DFT results

With HSE06 hybrid DFT, we obtain for Cu2ZrCl6 (space group Cm) a computed band gap of 3.33 eV.